Calculated properties

Formula, Space group, System, Method, Vibrational energy ħω of I in the fixed host (lowest of three modes) [meV], Vibrational energy ħω of I in the fixed host (middle of three modes) [meV], Vibrational energy ħω of I in the fixed host (highest of three modes) [meV]
TiSi, Pnma, "I migration by the interstitial mechanism, at rest I takes a site of Si and pushes that atom out, at the highest saddle for diffusion along [100], I next to 6 Ti and 3 Si, host Si/Ti displaced off the lattice sites", r2SCAN, 18, 21, 23
tetragonal TiAlN2, I4_1/amd, "V_Al–I complex, I next to 6 N and 1 Ti, one Ti atom moved from its own site to a site of Al", r2SCAN, 20, 27, 29